a-In–Ga–Zn–O with cation ratio In:Ga:Zn = 3:2:1, Ga atom (with a share of the trapped electrons; neighbours O at 1.92, 1.94 and 1.96 Å; nearest metal In at 2.70 Å; 2.84 Å from the defect) at an O vacancy holding one H (charge -1; as H on metal; the missing O was bonded to 1 In and 2 Ga; nearest metals Ga at 1.8 Å, In at 2.4 Å, Ga at 2.8 Å, In at 3.4 Å and Ga at 3.5 Å) by HSE06 on r2SCAN geometries (remark: such values missed their lab check; a learned potential made the glass; it may ionize in a larger cell; metals trap two of the electrons, and in HSE06 such forms are almost never as stable as charge +1) -> quadrupole coupling C_Q of ⁷¹Ga -19.5 MHz, field-gradient asymmetry η 0.88
loss of one Br atom from adsorbed SiHBr to the Mo(321) surface, leaving SiH* and Br* by optB88-vdW//rev-vdW-DF2 (remark: the same calculation in rev-vdW-DF2 missed its lab check; no saddle, as the path falls straight to the products) -> energy of the proposed path's top above the adsorbed reactant 0.09 eV
a regular Si-Si bond near the interface of SiO2 on Si(001) (model 3), 1.6 Å into the Si from interface 1, total charge 0, reaction: Si-Si + H2S → Si-SH + H-Si by HSE06 + transition-state theory with a kT/h prefactor (remark: one path at one site in one model; an end point may not be fully relaxed; more than one step, with one saddle converged; the products have a lower arrangement; not checked against measurements) -> log10 of the zero-point-corrected reverse rate per second (at 125 °C) -0.5, log10 of the zero-point-corrected reverse rate per second (at 400 °C) 5.2
4H-SiC(000-1) with one H on each top C atom, after adsorbing 1.0 HCl per nm², reaction HCl(g) → HCl(surface, split or whole), 0.98 nm² cell by RPBE//r2SCAN+rVV10 (remark: r2SCAN+rVV10 missed its lab check on metals; a rebuilt layer, which a real surface needn't reach; on the hexagonally stacked one of this polytype's two terraces) -> mean reaction energy (from zero up to this coverage) -0.13 eV